## SnBa<sub>4</sub>S<sub>5</sub> in No. 8
r2SCAN+rVV10 results
crystallographic density D<sub>x</sub>: 4.41 g/cm^3
energy above the lowest-energy combination of other phases: 65 meV/atom
cohesion energy: 4.79 eV atom⁻¹

## Sc<sub>2</sub>OS<sub>2</sub> in No. 12
r2SCAN meta-GGA results
net magnetic moment μ: 0.00 μ_B/atom